crystal & space group & case & functional & remark & result \\
\hline
HgZn17PdTe18 & Pmn21 & (010) surface & the study of adsorption in HSE06 (starting from r2SCAN's structures) & - & E$_{ads}$(O) from HSE06 2.18 eV; E$_{ads}$(S) from HSE06 0.63 eV; HSE06 adsorption energy difference ΔE_O* − ΔE_S* 1.55 eV \\
YPdPt$_{2}$(111) & P4/mmm & - & the study of adsorption in HSE06 (starting from r2SCAN's structures) & - & E$_{ads}$(O) from HSE06 0.63 eV \\
Mg$_{2}$Zr$_{3}$N$_{5}$(10-3) & C2/m & - & the study of adsorption in HSE06 (starting from r2SCAN's structures) & - & E$_{ads}$(O) from HSE06 -0.78 eV \\
Mg$_{2}$C$_{3}$(20-1) & C2/m & - & the study of adsorption in HSE06 (starting from r2SCAN's structures) & - & E$_{ads}$(O) from HSE06 0.25 eV; E$_{ads}$(S) from HSE06 -0.70 eV; HSE06 adsorption energy difference ΔE_O* − ΔE_S* 0.95 eV \\
V$_{2}$Cd$_{2}$C(0001) & P-3m1 & slab: large & the study of adsorption in HSE06 (starting from r2SCAN's structures) & - & E$_{ads}$(O) from HSE06 1.83 eV \\
ZnAl4 & R-3m & (0001) surface & the study of adsorption in HSE06 (starting from r2SCAN's structures) & - & E$_{ads}$(O) from HSE06 -1.74 eV \\
Ag2CdSnS4 & I-4 & (100) surface & the study of adsorption in HSE06 (starting from r2SCAN+rVV10's structures) & - & E$_{ads}$(O) from HSE06 2.03 eV; E$_{ads}$(S) from HSE06 0.19 eV; HSE06 adsorption energy difference ΔE_O* − ΔE_S* 1.84 eV \\
KTiW$_{3}$Si$_{8}$N$_{16}$(100) & Amm2 & - & the study of adsorption in HSE06 (starting from r2SCAN's structures) & - & E$_{ads}$(O) from HSE06 3.08 eV \\
Mg$_{4}$Ta$_{6}$Mo$_{6}$Zn$_{2}$C$_{9}$(001) & C2/m & - & the study of adsorption in HSE06 (starting from r2SCAN's structures) & - & E$_{ads}$(O) from HSE06 -0.84 eV \\
Mo$_{4}$GaB$_{4}$(001) & P-4m2 & - & the study of adsorption in HSE06 (starting from r2SCAN's structures) & - & E$_{ads}$(O) from HSE06 0.19 eV \\
Sc$_{2}$Ta$_{3}$Hg$_{2}$C$_{4}$(0001) & P6$_{3}$/mmc & - & the study of adsorption in HSE06 (starting from r2SCAN's structures) & - & E$_{ads}$(O) from HSE06 1.91 eV \\
Sc2Se3 & Fddd & (010) surface & the study of adsorption in HSE06 (starting from r2SCAN's structures) & - & E$_{ads}$(O) from HSE06 1.08 eV; E$_{ads}$(S) from HSE06 0.05 eV; HSE06 adsorption energy difference ΔE_O* − ΔE_S* 1.04 eV \\
HgAl$_{4}$(0001) & R-3m & - & the study of adsorption in HSE06 (starting from r2SCAN's structures) & - & E$_{ads}$(O) from HSE06 3.15 eV \\
In$_{2}$AlAs$_{3}$(010) & Pmn2$_{1}$ & - & the study of adsorption in HSE06 (starting from r2SCAN+rVV10's structures) & - & E$_{ads}$(O) from HSE06 1.66 eV; E$_{ads}$(S) from HSE06 0.18 eV; HSE06 adsorption energy difference ΔE_O* − ΔE_S* 1.47 eV \\
Ba$_{2}$C$_{3}$(110) & C2/m & - & the study of adsorption in HSE06 (starting from r2SCAN's structures) & - & E$_{ads}$(O) from HSE06 -0.50 eV; E$_{ads}$(S) from HSE06 -1.68 eV; HSE06 adsorption energy difference ΔE_O* − ΔE_S* 1.18 eV \\
černýite (Cu$_{2}$CdSnS$_{4}$) & - & (001) slab & the study of adsorption in HSE06 (starting from r2SCAN+rVV10's structures) & - & E$_{ads}$(O) from HSE06 2.66 eV; E$_{ads}$(S) from HSE06 1.35 eV; HSE06 adsorption energy difference ΔE_O* − ΔE_S* 1.30 eV \\
ZnGa$_{2}$SnN$_{4}$(110) & Pmn2$_{1}$ & - & the study of adsorption in HSE06 (starting from r2SCAN+rVV10's structures) & - & E$_{ads}$(O) from HSE06 2.55 eV; E$_{ads}$(S) from HSE06 0.23 eV; HSE06 adsorption energy difference ΔE_O* − ΔE_S* 2.32 eV \\
YHf$_{2}$Au$_{7}$(100) & Pmmn & - & the study of adsorption in HSE06 (starting from r2SCAN's structures) & - & E$_{ads}$(O) from HSE06 -0.52 eV \\
Nb$_{3}$Ag(001) & C2/m & - & the study of adsorption in HSE06 (starting from r2SCAN's structures) & on one of two sides that nearly tie & E$_{ads}$(O) from HSE06 2.26 eV \\
YHfPd6 & P63/mmc & (0001) surface & the study of adsorption in HSE06 (starting from r2SCAN's structures) & - & E$_{ads}$(O) from HSE06 -0.07 eV \\
ScVC2 & R-3m & (10-14) surface & the study of adsorption in HSE06 (starting from r2SCAN's structures) & - & E$_{ads}$(O) from HSE06 -0.59 eV \\
Cu$_{3}$TaTe$_{2}$Se$_{2}$(100) & F-43m & - & the study of adsorption in HSE06 (starting from r2SCAN+rVV10's structures) & - & E$_{ads}$(O) from HSE06 1.44 eV; E$_{ads}$(S) from HSE06 0.86 eV; HSE06 adsorption energy difference ΔE_O* − ΔE_S* 0.58 eV \\
V$_{16}$Cd$_{8}$C$_{11}$(001) & P2/m & - & the study of adsorption in HSE06 (starting from r2SCAN's structures) & - & E$_{ads}$(O) from HSE06 1.78 eV \\
Sc2HfC3 & Immm & (112) surface & the study of adsorption in HSE06 (starting from r2SCAN's structures) & - & E$_{ads}$(O) from HSE06 -2.76 eV \\